r2SCAN predicts that ZrRuPtIn (I-4m2) has a worst-axis ρ0λ of 97.9 ×10⁻¹⁶ Ω m².